reaction Al(CH3CH(CH2)CH3)2(Me-amd)* → Al(CH3CH(CH2)CH3)(Me-amd)* + CH3CH(CH2)CH3* on Al/Cu-terminated η2-CuAl(001) (axes b < c < a), Me-amd: N,N'-dimethylacetamidinate; RPBE//rev-vdW-DF2 (remark: this method puts whole depositions too far uphill); energy change of the surface reaction, each species adsorbed on its own -1.02 eV
NbF₅(ads) → NbF₄(ads) + F(ads) on NbSi₂(10-12) (Si termination, Cl precoverage 7.8 nm⁻²), periodic surface cell of 1.53 square nanometres; rev-vdW-DF2 (remark: the layer has a lower arrangement that the search missed; the surface itself rearranges; counts from the reactant's rearranged layer); d(Nb–F) at the transition state for the bond being cleaved 2.75 angstrom; magnitude of the TS imaginary frequency with the slab atoms held fixed 49 1/cm; Bader charge on the adsorbate in the transition state (net) -0.40 e; E_ZPE(TS) − E_ZPE(IS) 0.01 eV
indium zinc oxide (amorphous, 1 In per 3 Zn), O atom (bonded to 2 In and 2 Zn at 1.93 to 2.24 Å), defect-free, melt-quenched sample 6; r2SCAN with semicore states (remark: such values missed their lab check; a learned potential made the glass); ¹⁷O quadrupole coupling constant (C_Q) 1.07 MHz
gallium zinc oxide (amorphous, 2 Ga per 1 Zn), O atom (bonded to 2 Ga and 1 Zn; to 2 Ga without the defect; 3.09 Å from the defect) at an O vacancy holding one H (charge -1; as H on metal; the missing O was bonded to 3 Ga; nearest metals Ga at 1.5 Å, Ga at 2.0 Å, Zn at 2.7 Å, Ga at 2.8 Å and Zn at 3.4 Å); DFT-r2SCAN (remark: not checked against measurements; a learned potential made the glass; metals trap two of the electrons; without the cell's charged background, about 0.2 eV higher per unit of positive charge; with the core hole its sign may differ); initial-state ΔBE(O 1s) vs. the O mean in the defect-free film -0.32 eV; initial-state O 1s core-level binding energy shift relative to the same atom in the defect-free structure 0.05 eV